Computed values

Calculations on tin at the indium position paired with an oxygen interstitial in c-In₂O₃ (charge 0, spin 1/2, on the In site with 6 O at a mean 2.19 Å, about C1 symmetry, nucleus: In with 6 O at 2.09 to 2.21 Å, 3.84 Å from the atom with the most spin) with DD-PBE0 on HSE06 geometries (remark: this charge is never the stable one; the isotropic part lacks core polarization) yield an isotropic part of the ¹¹⁵In hyperfine interaction of -39.7 MHz and a ¹¹⁵In anisotropic HF coupling A_aniso (A∥ = A_iso + 2A_aniso) of 3.88 MHz.